Simulation summary

Calculations on a neutral P vacancy (site 1 of 4) in ordered AlP0.75As0.25 (space group Amm2) (32-atom cell) with r²SCAN yield an average nearest-neighbor outward relaxation at the defect site of -0.174 Å and a largest displacement of a host atom of 0.225 Å.

With HSE12s, we obtain for the (101) surface of Au5Zn4Ge (space group P4/mmm) (9.4 Å film) a DOS within ~0.2 eV of E_F of 0.323 states/eV per atom.

With HSE06, we obtain for the (11-20) surface of KNaTeBr6 (space group P312) (7.3 Å film) (remark: doubtful: it includes the strain energy of another functional's geometry) an E_surf of 0.1 J m-2.

Calculations on a (0 1 0)-oriented surface of V2Ti2O7 (space group C2/m) (12.8 Å film) with r²SCAN yield a DOS within ~0.2 eV of E_F of 0.297 states/eV per atom, a spin polarization ratio near the Fermi energy of 99.99 % and a largest local magnetic moment (spin contribution) of 1.822 μB.

With HSE06, we obtain for a (001)-oriented film of Ti5Ru6As (about 13 Å thick (on the ordered crystal's own axes), with Mn for the outermost Ti) a vacuum work function of 4.3 eV.

With PBEsol, we obtain for a neutral Al-on-Ga antisite in BaZnGa2Al (space group I-4m2) (25-atom cell, from the pure elements) an E_f of 0.4 eV.

Calculations on In substituting for Zn in PdCuZnAl (space group P4mm) (1 in 8) with r²SCAN (remark: doubtful) yield an energy of substitution of 0.4 eV.

Calculations on a neutral Mo vacancy in ordered Ta3W0.5Mo0.5 (space group I4/mmm) (32-atom cell, from the pure elements) with HSE06 (remark: doubtful: it includes the strain energy of another functional's geometry) yield an E_f of 3.4 eV.

Calculations on a neutral Au vacancy in FrAuSe (space group Cmcm) (24-atom cell) with TASK (remark: doubtful: the moment doesn't fit the electron count, so bands are partly filled on this k-mesh) yield a total magnetic moment per cell of 0.775 μB and a largest local magnetic moment (spin contribution) of 0.101 μB.

Calculations on an atomically thin sheet of SnSe (space group P2_1/m) (2 layers) with r²SCAN (remark: doubtful: the cells may differ in a second way, such as a distortion that only some of them made, so their differences needn't come from the stated change) yield a hole effective mass m_h* harmonically averaged over directions of 0.237 m_0.

With HSE06, we obtain for a (10-10)-oriented surface of TiWP2 (space group P-3m1) (11.0 Å film) a vacuum work function of 4.6 eV.

Calculations on delta-Pd2Al3 with r²SCAN-L yield a DOS within ~0.4 eV of E_F of 0.239 states/eV per atom.